reaction Ru(Me-amd)2(CO)2* → Ru(CH3NC(CH3)NCH2)(Me-amd)(CO)2* + H* on Ru(10-15) precovered with 5.9 NH per nm², 1.69 nm² cell, Me-amd: N,N'-dimethylacetamidinate / harmonic transition-state theory on RPBE//rev-vdW-DF2 (remark: the layer rearranges into a higher form than its reference, and a lower one may exist; the search may have missed a lower arrangement of the layer; may be too fast, as any rise to the separated fragments isn't counted; the reactant is unbound in this method, so this means little) / log10(k1/s⁻¹), forward step, T = 200 °C: 7.7 / log10(k1/s⁻¹), forward step, T = 300 °C: 8.8 / log10(k1/s⁻¹), forward step, T = 400 °C: 9.5
HI(ads) → H(ads) + I(ads) over Mo(110) at 12.5 nm⁻² CO precoverage, A = 1.12 nm² / harmonic transition-state theory on optB88-vdW//rev-vdW-DF2 (remark: the same calculation in rev-vdW-DF2 missed its lab check on clean surfaces' barriers; the saddle is mainly another motion than the bond's breaking) / log10(k1/s⁻¹), forward step, T = 200 °C: 1.6 / log10(k1/s⁻¹), forward step, T = 300 °C: 3.3 / log10(k1/s⁻¹), forward step, T = 400 °C: 4.5 / 300 °C reverse rate constant per site at unit coverages, log10(k/s⁻¹): -1.1 / common logarithm of the reaction probability per surface collision from the gas phase at 300 °C, layer blocking not included: -8.8
reaction Rh(cod)(Cp)* → Rh(Cp)* + cod* on Rh(111) precovered with 5.1 H per nm², 1.57 nm² cell, cod: 1,5-cyclooctadiene / harmonic transition-state theory on r²SCAN+rVV10//rev-vdW-DF2 (remark: the same calculation in rev-vdW-DF2 missed its lab check on clean surfaces' barriers; DFT didn't follow the whole path; the slab's lower magnetic state isn't used; may be too fast, as any rise to the separated fragments isn't counted) / log10(k1/s⁻¹), forward step, T = 200 °C: -3.0 / log10(k1/s⁻¹), forward step, T = 300 °C: 0.0 / log10(k1/s⁻¹), forward step, T = 400 °C: 2.1